At the the Bethe-Salpeter equation (on r²SCAN's bands) level, YHfO2N [R3m] shows a lowest singlet exciton binding energy from the Bethe–Salpeter equation of 0.494 eV, an energy of the first bright exciton relative to the lowest singlet exciton of 433 meV and an energy of the lowest singlet exciton relative to the lowest triplet of 33.7 meV. According to a calculation of effective masses (r²SCAN on HSE06's structure, without spin-orbit coupling), Li2ZrTeO6 [R3] has a ⟨m_h*⟩ of 3.59 m_0, an electron DOS mass of 1.66 m_0, a minimum directional electron effective mass of 0.69 m_0, a largest principal value of the conduction-band effective mass tensor of 0.83 m_0, an interband spacing to the next-higher band at the electron band edge of 2.20 eV and a valence-band DOS effective mass of 12.32 m_0. At the r2SCAN level, BeF₄Yb [No. 88] shows an E_f of -3.79 eV per atom. According to r²SCAN, harmonic, KAg3S2 [P-3m1] (element: K) has a min. optical phonon freq. at Γ (DFT-r2SCAN, neg. if imag.) of 47 cm^-1, an ω_max(Γ) (r2SCAN, no LO-TO splitting) of 353 cm^-1, a lowest r2SCAN phonon frequency at zone-boundary points q = G/2 (negative if imaginary) of 24 cm^-1, a most negative vibrational frequency with the r2SCAN meta-GGA (0 if all frequencies are real) of 0 cm^-1, a maximum phonon wavenumber at the r2SCAN level of 365 cm^-1 and a mean phonon wavenumber at the r²SCAN level of 137 cm^-1.